Computed values

formula, case, method, remark, result
Ga dangling bond back-bonded to three N atoms near the Al₂O₃/Al₀.₂₅Ga₀.₇₅N(0001) interface, "0.9 Å into the Al0.25Ga0.75N from interface 1, the Ga face, (0001), of Al0.25Ga0.75N against Al2O3, total charge 0, reaction: Ga-H + H′2 → Ga-H′ + HH′", RPBE, one path at one site in one model; not checked against measurements, energy of the initial state relative to the neutral passivated site alone and H2 in the gas 1.31 eV; energy of the transition state relative to the neutral passivated site alone and H2 in the gas 2.39 eV; energy of the final state relative to the neutral passivated site alone and H2 in the gas 0.91 eV
N dangling bond (backed by two Si) near the interface of Si₃N₄ on Si(001), "1.6 Å into the amorphous Si3N4 from interface 1, total charge 0, reaction: N-H + H′2 → N-H′ + HH′", HISS, one path at one site in one model; an end point may not be fully relaxed; not checked against measurements, energy of the initial state relative to the neutral passivated site alone and H2 in the gas 0.60 eV; energy of the final state relative to the neutral passivated site alone and H2 in the gas 0.60 eV
N dangling bond (backed by two Si and one Ga) near the interface of Si₃N₄ on the polar faces of GaN, "1.1 Å into the amorphous Si3N4 from interface 1, the Ga face, (0001), of GaN against Si3N4, total charge 0, reaction: N-H + H′2 → N-H′ + HH′", RPBE, one path at one site in one model; not checked against measurements, energy of the initial state relative to the neutral passivated site alone and H2 in the gas 1.17 eV; energy of the transition state relative to the neutral passivated site alone and H2 in the gas 4.06 eV; energy of the final state relative to the neutral passivated site alone and H2 in the gas 1.17 eV
Si_3≡Si• near SiO₂ on Si₀.₇₅Ge₀.₂₅(001) strained to the Si lattice, "0.8 Å into the Si0.75Ge0.25 from interface 2, total charge 0, reaction: Si-H + H′2 → Si-H′ + HH′", HISS, one path at one site in one model; the same calculation in HSE06 missed its lab check, energy of the initial state relative to the neutral passivated site alone and H2 in the gas 0.28 eV; energy of the transition state relative to the neutral passivated site alone and H2 in the gas 2.93 eV; energy of the final state relative to the neutral passivated site alone and H2 in the gas 0.27 eV
"Si dangling bond (backed by one Ge, one O and one Si) near the interface of HfO₂/SiO₂ on Si₀.₇₅Ge₀.₂₅(001) strained to Si", "0.6 Å into the Si0.75Ge0.25 from interface 1, the upper (001) face of Si0.75Ge0.25 against SiO2, total charge 0, reaction: Si-H + H′2 → Si-H′ + HH′", HISS, one path at one site in one model; an end point may not be fully relaxed; the same calculation in HSE06 missed its lab check, energy of the initial state relative to the neutral passivated site alone and H2 in the gas 0.53 eV; energy of the final state relative to the neutral passivated site alone and H2 in the gas 0.26 eV
O dangling bond (backed by one Si) near the interface of SiO2 on Si(001), "3.8 Å into the amorphous SiO2 from interface 1, total charge 0, reaction: O-H + H′2 → O-H′ + HH′", HSE06, one path at one site in one model; the reactants have a lower arrangement; this method missed its lab check, energy of the initial state relative to the neutral passivated site alone and H2 in the gas 0.14 eV
near-interface Si dangling-bond defect backed by one N and two C at nitrided SiO₂ on 4H-SiC(112̄0), "0.6 Å into the 4H-SiC from interface 2, total charge 0, reaction: Si-H + H′2 → Si-H′ + HH′", r²SCAN+rVV10, one path at one site in one model; the same calculation in HSE06 missed its lab check, energy of the initial state relative to the neutral passivated site alone and H2 in the gas 0.59 eV; energy of the transition state relative to the neutral passivated site alone and H2 in the gas 2.63 eV; energy of the final state relative to the neutral passivated site alone and H2 in the gas 0.02 eV
near-interface N dangling bond back-bonded to three Ga for SiO₂ on polar GaN faces, "1.0 Å into the GaN from interface 2, the N face, (000-1), of GaN against SiO2, total charge 0, reaction: among the atoms of N-H + H′2, a step that breaks H-H and forms N-H and Si-H", r²SCAN, one path at one site in one model; not checked against measurements, energy of the initial state relative to the neutral passivated site alone and H2 in the gas 1.37 eV; energy of the final state relative to the neutral passivated site alone and H2 in the gas 1.52 eV